Formula	Space group	System	Method	E_vac − E_F [eV]
ScTeY	P4/nmm	(100) surface, slab thickness = 12.6 Å	HSE06	3.33
Rh5Ge2Si	Pbam	(100) surface, 10.7 Å film	rev-vdW-DF2	4.78
N4W3Zr3	C2	(100) surface, slab thickness = 7.8 Å	HSE06	3.45
CsCl-type HfRu	-	(110) surface, slab thickness = 18.1 Å	rev-vdW-DF2	4.57
Ru3Ir	Imm2	(100) surface, 5.4 Å film	LDA	4.63
HfAgCuIn	F-43m	(110) surface, 11.5 Å film	PBEsol	4.60
Pt3SeTe5	P31m	(10-10) surface, slab thickness = 12.1 Å	PBEsol	4.86
ZrTiTe3	P21/m	(010) surface, 5.7 Å film	r2SCAN+D3(BJ)-ATM	4.72